Simulation summary

hexagonal BN, Si-on-B substitution complexed with a Mg-on-B substitution, charge +1, S = 1/2, close to C1 site symmetry, experimental lattice parameters; DD-PBE0 on HSE06 geometries; total spin population on the B atoms 0.02 electrons; total spin population on the Mg atoms 0.00 electrons; total spin population on the N atoms 0.97 electrons; total spin population on the Si atoms 0.01 electrons